DFT results

bixbyite In2O3, Hf–vacancy defect pair (Hf_In–V_In), charge -1, spin 1/2, on the In site with 6 O at a mean 2.18 Å and the In site with 6 O at a mean 2.19 Å, about C1 symmetry, nucleus: In with 6 O at 2.06 to 2.30 Å, 2.3 Å from the atom with the most spin; r²SCAN on HSE06 geometries (remark: this charge is never the stable one); quadrupolar coupling constant CQ of ¹¹⁵In 109 MHz; local spin population from Voronoi analysis -0.006 electrons